First-principles data

PBEsol ΔSCF on r2SCAN+rVV10 geometries predicts that a C atom (in C6H14NSi; bonded to 2 H and C, and to Si of the surface; C-C 1.58 Å, C-surface Si 1.88 Å) of reacted SiH3(NiPr2) (split into C6H14NSi (on N and Si), H (on Si) and 2 × H (on N)) on bare β-Si3N4 (0001) surface (coverage 0.67 per nm²) (remark: not checked against measurements; the surface is metastable, as it has a lower form; other products may be lower) has a C 1s binding energy minus that of C bonded to 3 H and C in gaseous SiH3(NiPr2) of -0.53 eV. RPBE ΔSCF on r2SCAN+rVV10 geometries predicts that a C atom (bonded to 3 H and N; one of 4 alike) of intact adsorbed Mo(NtBu)2(NMe2)2 on pristine Cu(111) (coverage 0.67 per nm²) (remark: not checked against measurements) has a core-level C 1s binding-energy shift (relative to C bonded to 3 H and N in gaseous Mo(NtBu)2(NMe2)2, after adding the adsorbate-free surface's work function) of -0.57 eV. HSE06 ΔSCF on r2SCAN+rVV10 geometries gives a C atom (in a molecule with no bond to the surface; bonded to H, 2 C and Ru; one of 8 alike) of intact adsorbed Ru(EtCp)2 on amorphous HfO2 with 6.7 OH groups/nm² (coverage 0.84 per nm²) (remark: not checked against measurements; one small patch, and a learned potential made the glass) a core-level C 1s binding-energy shift (relative to C bonded to H, 2 C and Ru in gaseous Ru(EtCp)2, a mean over 8 such atoms) of -0.65 eV. r2SCAN ΔSCF on r2SCAN+rVV10 geometries predicts that a C atom (in C9H17N2O3Zr; bonded to 3 H and N; one of 4 alike) of the adsorbed product of the step O-Zr(C5H5)(NMe2)2* + O3 → O-Zr(NMe2)2(C5H5O3)* (earlier: ZrCp(NMe2)3 binds at O-H and loses NMe2 as HNMe2) on α-cristobalite SiO2(101) surface with 4.9 single silanol groups per nm² (coverage 0.61 per nm²) (remark: not checked against measurements; the product may have lower forms) has a C 1s core-level shift relative to C bonded to 3 H and N in gas-phase ZrCp(NMe2)3 of 0.02 eV, an initial-state part of the C 1s shift (relative to C bonded to 3 H and N in gaseous ZrCp(NMe2)3) of 0.64 eV and a C 1s CLS, final-state part, vs. C bonded to 3 H and N in ZrCp(NMe2)3(g) of -0.62 eV. HSE06 ΔSCF predicts that an added C atom (bonded to 1 C at 1.37 Å and 2 Si at 1.77 to 1.79 Å; 6.8 Å into the 4H-SiC from the interface at the Si face (0001) of 4H-SiC) at interstitial C (charge 0; spin moment 2 μB; 6.8 Å into the 4H-SiC from the interface at the Si face (0001) of 4H-SiC) in a stack of 4H-SiC/SiO2 heterostructure formed on the polar faces (remark: atoms' shifts narrowly missed their lab check; one small model of the interface; the mean of any spin-split line) has a shift in the carbon 1s core-electron binding energy from its mean inside the pristine 4H-SiC of -0.38 eV. r2SCAN ΔSCF on r2SCAN+rVV10 geometries gives a C atom (in C2H3O2, which has no bond to the surface; bonded to 2 O and C) of reacted acetic acid (split into C2H3O2 (with no bond to the surface) and H (on N)) on AlN(10-10) surface with every topmost Al capped by one NH2 and every topmost N by one H (coverage 1.08 per nm²) (remark: not checked against measurements; other products may be lower) a C 1s binding energy minus that of C bonded to 2 O and C in gaseous AcOH of -3.20 eV, an initial-state contribution to the C 1s core-level shift relative to C bonded to 2 O and C in gas-phase AcOH of -1.54 eV and a ΔBE_final-state(C 1s) vs. C bonded to 2 O and C in AcOH(g) of -1.66 eV. r2SCAN ΔSCF on r2SCAN+rVV10 geometries predicts that a C atom (in C4H13N2OZr; bonded to 3 H and N; one of 4 alike) of the adsorbed product of the step O-Zr(NMe2)3* + H2O → O-Zr(NMe2)2(OH)* + HNMe2 (earlier: Zr(NMe2)4 binds at O-H and loses NMe2 as HNMe2) on hydroxylated (-111) surface of monoclinic ZrO2 with 4.5 bridging OH groups per nm² (coverage 0.75 per nm²) (remark: not checked against measurements; the product may have lower forms) has a ΔBE C 1s vs. isolated Zr(NMe2)4 molecule (C bonded to 3 H and N, 8-atom average) of -0.81 eV, an initial-state part of the C 1s shift (relative to C bonded to 3 H and N in gaseous Zr(NMe2)4, a mean over 8 such atoms) of 0.31 eV and a screening part of the C 1s XPS binding-energy shift relative to C bonded to 3 H and one N in gas-phase TDMAZ, averaged over 8 such atoms of -1.12 eV. r2SCAN ΔSCF on r2SCAN+rVV10 geometries gives a C atom (bonded to 2 H, C and S) of intact adsorbed BuSH on clean (101) face of TiO2 in the anatase structure (coverage 0.86 per nm²) (remark: not checked against measurements) a core-level C 1s binding-energy shift (relative to C bonded to 2 H, C and S in gaseous BuSH) of -0.38 eV, an initial-state part of the C 1s shift (relative to C bonded to 2 H, C and S in gaseous BuSH) of 0.86 eV and a final-state (screening) part of the C 1s shift (relative to C bonded to 2 H, C and S in gaseous BuSH) of -1.24 eV. r2SCAN ΔSCF on r2SCAN+rVV10 geometries gives a C atom (bonded to 3 H and N; one of 4 alike) of intact adsorbed Hf(NEtMe)4 on amorphous Al2O3 with 7.2 OH groups/nm² (coverage 0.45 per nm²) (remark: not checked against measurements; one small patch, and a learned potential made the glass; the surface is metastable, as it has a lower form; at best metastable, as a reacted form is lower) a core-level C 1s binding-energy shift relative to C bonded to 3 H and N in gaseous Hf(NEtMe)4, a mean over 4 such atoms of -0.21 eV, an initial-state part of the C 1s shift relative to C bonded to 3 H and N in gaseous Hf(NEtMe)4, a mean over 4 such atoms of 0.43 eV and a C 1s core-level shift, final-state (screening) term, referenced to the average over 4 C bound to 3 H and N in gaseous TEMAH of -0.64 eV. HSE06 ΔSCF on r2SCAN+rVV10 geometries predicts that a C atom (in a molecule with no bond to the surface; bonded to 2 O and C) of intact adsorbed EtCOOH on Si(100)-(2×1):H,OH with one of each on every dimer and all OH along the same edge of the row (coverage 0.85 per nm²) (remark: not checked against measurements; the surface is metastable, as it has a lower form; at best metastable, as a reacted form is lower; less sure, as electrons probably drifted into a level that the hole pulls down) has a ΔBE C 1s (ref. C bonded to 2 O and C in gas-phase EtCOOH) of -1.48 eV. RPBE ΔSCF on r2SCAN+rVV10 geometries predicts that a C atom (in CH3Zn; bonded to 3 H and Zn) of reacted ZnMe2 (split into CH3Zn (on Mo) and CH3 (on Mo)) on pristine Mo(110) (coverage 0.89 per nm²) (remark: not checked against measurements; other products may be lower; a charge-transfer final state, so the main line may lie higher) has a ΔBE C 1s + φ (ref. C bonded to 3 H and Zn in gaseous ZnMe2, φ of the adsorbate-free surface) of -2.08 eV. r2SCAN ΔSCF on r2SCAN+rVV10 geometries gives a C atom (bonded to H and 2 C, and to Ru of the surface; C-C 1.44 to 1.46 Å, C-surface Ru 2.24 Å) of intact adsorbed Ru(acac)3 on pristine Ru(0001) (coverage 0.63 per nm²) (remark: not checked against measurements; partly dissociated, with a bond stretched by over 18%) a XPS chemical shift of C 1s vs. C bonded to 4 H in CH4(g) (adsorbate-free surface work function added) of -1.56 eV, an initial-state C 1s binding energy shift (vs. C bound to 4 H in gaseous CH4, work function of the adsorbate-free surface added) of 2.63 eV and a final-state (FS) term of the C 1s CLS (ref. C bound to 4 H in CH4 gas, adsorbate-free surface WF added) of -4.19 eV. r2SCAN ΔSCF on r2SCAN+rVV10 geometries predicts that a C atom (bonded to H and 2 C, and to Ir of the surface) of intact adsorbed (1,3-cyclohexadiene)(methylcyclopentadienyl)iridium on Ir(111)-(2×2) with 0.25 ML of O in fcc sites (coverage 0.98 per nm²) (remark: not checked against measurements; partly dissociated, with a bond stretched by over 18%; a bond of the surface opens) has a core-level C 1s binding-energy shift (relative to C bonded to H, 2 C and Ir in gaseous Ir(MeCp)(chd), 1.42, 1.43 and 2.27 Å from its heavy neighbours, after adding the adsorbate-free surface's work function) of -1.06 eV, an initial-state part of the C 1s shift (relative to C bonded to H, 2 C and Ir in gaseous Ir(MeCp)(chd), 1.42, 1.43 and 2.27 Å from its heavy neighbours, after adding the adsorbate-free surface's work function) of 1.24 eV and a final-state (screening) part of the C 1s shift (relative to C bonded to H, 2 C and Ir in gaseous Ir(MeCp)(chd), 1.42, 1.43 and 2.27 Å from its heavy neighbours, after adding the adsorbate-free surface's work function) of -2.30 eV. PBEsol ΔSCF on r2SCAN+rVV10 geometries gives a C atom (bonded to 3 H and Si; C-Si 1.88 Å; one of 2 alike) of intact adsorbed SiMe3(NMe2) on bare bixbyite In2O3(111) (coverage 0.56 per nm²) (remark: not checked against measurements) a C 1s BE shift referenced to C attached to 3 H and one Si in TMSDMA vapor of 0.15 eV. PBEsol ΔSCF on r2SCAN+rVV10 geometries gives a C atom (bonded to 3 H and C; 2.7 Å above the adsorbate-free surface's top heavy atom) of intact adsorbed AlEt3 on bare GaAs(110) (coverage 0.74 per nm²) (remark: not checked against measurements; partly dissociated, with a bond stretched by over 18%) a C 1s binding energy shift relative to C bonded to 3 H and C in gas-phase AlEt3 of -0.46 eV. r2SCAN ΔSCF on r2SCAN+rVV10 geometries gives a C atom (in C8H23HfN4; bonded to 2 H and N, and to 3 W of the surface) of reacted Hf(NMe2)4 (split into C8H23HfN4 (on W) and H (on W)) on bare W(110) (coverage 0.88 per nm²) (remark: not checked against measurements; other products may be lower) a core-level C 1s binding-energy shift (relative to C bonded to 3 H and N in gaseous Hf(NMe2)4, a mean over 8 such atoms, after adding the adsorbate-free surface's work function) of -0.54 eV, an initial-state part of the C 1s shift (relative to C bonded to 3 H and N in gaseous Hf(NMe2)4, a mean over 8 such atoms, after adding the adsorbate-free surface's work function) of 2.75 eV and a final-state (screening) part of the C 1s shift (relative to C bonded to 3 H and N in gaseous Hf(NMe2)4, a mean over 8 such atoms, after adding the adsorbate-free surface's work function) of -3.29 eV. PBEsol ΔSCF on r2SCAN+rVV10 geometries gives a C atom (bonded to H and 2 C) of intact adsorbed pyrrole on adsorbate-free Ge(100) with buckled Ge-Ge dimers in a p(2×2) arrangement (coverage 0.78 per nm²) (remark: not checked against measurements; less sure, as electrons probably drifted into a level that the hole pulls down) a core-level C 1s binding-energy shift (relative to C bonded to H and 2 C in gaseous pyrrole) of -0.44 eV. r2SCAN ΔSCF on r2SCAN+rVV10 geometries gives a C atom (bonded to 3 C and Ru; C-C 1.43 to 1.52 Å, C-Ru 2.23 Å) of intact adsorbed (2,4-dimethylpentadienyl)(ethylcyclopentadienyl)ruthenium on pristine RuAl (110) facet (coverage 1.00 per nm²) (remark: not checked against measurements; partly dissociated, with a bond stretched by over 18%) a core-level C 1s binding-energy shift (relative to C bonded to 3 C and Ru in gaseous Ru(EtCp)(dmpd), 1.43, 1.43, 1.50 and 2.15 Å from its heavy neighbours, after adding the adsorbate-free surface's work function) of -1.21 eV, an initial-state part of the C 1s shift (relative to C bonded to 3 C and Ru in gaseous Ru(EtCp)(dmpd), 1.43, 1.43, 1.50 and 2.15 Å from its heavy neighbours, after adding the adsorbate-free surface's work function) of 1.29 eV and a final-state (screening) part of the C 1s shift (relative to C bonded to 3 C and Ru in gaseous Ru(EtCp)(dmpd), 1.43, 1.43, 1.50 and 2.15 Å from its heavy neighbours, after adding the adsorbate-free surface's work function) of -2.50 eV. r2SCAN ΔSCF on r2SCAN+rVV10 geometries predicts that a C atom (bonded to 3 F and C; C-F 1.34 to 1.37 Å, C-C 1.49 Å) of intact adsorbed hexafluoroacetylacetone (enol) on TiN(111) with a complete NH monolayer at the would-be N positions (coverage 1.08 per nm²) (remark: not checked against measurements; an idealized termination; a bond of the surface opens) has a core-level C 1s binding-energy shift (relative to C bonded to 3 F and C in gaseous Hhfac, 1.32, 1.34, 1.35 and 1.54 Å from its heavy neighbours, after adding the adsorbate-free surface's work function) of -3.83 eV, an initial-state part of the C 1s shift (relative to C bonded to 3 F and C in gaseous Hhfac, 1.32, 1.34, 1.35 and 1.54 Å from its heavy neighbours, after adding the adsorbate-free surface's work function) of -2.05 eV and a final-state (screening) part of the C 1s shift (relative to C bonded to 3 F and C in gaseous Hhfac, 1.32, 1.34, 1.35 and 1.54 Å from its heavy neighbours, after adding the adsorbate-free surface's work function) of -1.78 eV. r2SCAN ΔSCF on r2SCAN+rVV10 geometries predicts that a C atom (in C2H5Al; bonded to 2 H and Al, and to 3 Ta of the surface) of reacted AlMe3 (split into C2H5Al (on Ta), H (on Ta) and CH3 (on Ta)) on pristine Ta(110) (coverage 0.81 per nm²) (remark: not checked against measurements; other products may be lower) has a C 1s CLS (reference: C bonded to 3 H and Al in TMAl gas, WF of the adsorbate-free surface added) of -1.16 eV, an initial-state part of the C 1s shift (relative to C bonded to 3 H and Al in gaseous AlMe3, after adding the adsorbate-free surface's work function) of 2.53 eV and a final-state (screening) part of the C 1s shift (relative to C bonded to 3 H and Al in gaseous AlMe3, after adding the adsorbate-free surface's work function) of -3.69 eV. HSE06 ΔSCF on r2SCAN geometries gives a pair made of a substitutional sulfur impurity and a substitutional nitrogen impurity (SC–NC) in C in Fd-3m, #227 (charge +1, atom: C with 3 C at 1.51 to 1.54 Å and 1 S at 1.68 Å, 1.7 Å from the defect) (remark: such values missed their lab check; one k-point can split like atoms by about 0.3 eV) a C 1s core-level binding energy shift from the defect-free crystal of 1.52 eV. r2SCAN ΔSCF on r2SCAN+rVV10 geometries predicts that a C atom (in C7H12NOZr; bonded to H, 2 C and Zr; one of 5 alike) of the adsorbed product of the step O-Zr(C5H5)(NMe2)2* + H2O → O-Zr(C5H5)(NMe2)(OH)* + HNMe2 (earlier: ZrCp(NMe2)3 binds at O-H and loses NMe2 as HNMe2) on hydroxylated hexagonal La2O3(0001) with a surface OH concentration of 10.0 × 10¹⁴ cm⁻² (coverage 0.83 per nm²) (remark: not checked against measurements; one of several forms of this termination; the surface is metastable, as it has a lower form; the product may have lower forms; a little less sure, as it converged slowly) has a core-level C 1s binding-energy shift relative to C bonded to H, 2 C and Zr in gaseous ZrCp(NMe2)3 of -1.71 eV and a final-state (screening) part of the C 1s shift (relative to C bonded to H, 2 C and Zr in gaseous ZrCp(NMe2)3) of -0.79 eV.